DFT results

Formula & Space group & Functional & Atomic volume [Å^3/atom] \\
\hline
Li4CaP2 & R-3m & PET-OMat-S+D3(BJ) (machine-learned potential) & 15.5 \\